Simulation summary

compound & symmetry & case & theory & result \\
\hline
Cs2FeCdC6N6 & Fm-3m & biaxially strained by -2.4% in the (001) plane & SevenNet-0 (machine-learned potential) & elastic strain energy 6.357 meV/atom; average in-plane stress (σxx + σyy)/2 (tensile > 0) -2.489 GPa \\
trigonal Te & P3121 & +3.6% biaxial strain in the (0001) plane & LDA & elastic strain energy 8.972 meV/atom; average in-plane stress (σxx + σyy)/2 (tensile > 0) 1.354 GPa \\
MoSSe & P-6m2 & biaxially strained by +1.5% in the (0001) plane & PBE+D3(BJ) & elastic strain energy 5.909 meV/atom; average in-plane stress (σxx + σyy)/2 (tensile > 0) 3.564 GPa \\
Ga4Te2SeS & P3m1 & (0001) plane strained biaxially by +2.4%, remaining dimensions unchanged & PBEsol+D3(BJ) & elastic strain energy 9.252 meV/atom; average in-plane stress (σxx + σyy)/2 (tensile > 0) 2.499 GPa \\
Ca2TiGeN4 & I-4 & biaxially strained by -3% in the (001) plane & PBE & elastic strain energy 7.053 meV/atom; average in-plane stress (σxx + σyy)/2 (tensile > 0) -2.274 GPa \\
Pt10PbSnSi2 & Pmmm & +5.4% shear deformation between [100] and [010] & PET-OMAD-S (machine-learned potential) & elastic strain energy 7.799 meV/atom; shearing stress (τ) 2.991 GPa \\
InGa2N3 & Cmc21 & ε_[100] = -1.5%, uniaxial & GFN1-xTB (tight binding) & elastic strain energy 1.237 meV/atom; uniaxial stress (tension positive) -1.871 GPa \\
TaSnSe4 & - & freestanding sheet, uniaxially strained by +3% along a shortest lattice vector & CHGNet 0.3.0 (machine-learned potential) & elastic strain energy 2.007 meV/atom; uniaxial stress as force per unit width (positive for tension) 0.491 N/m \\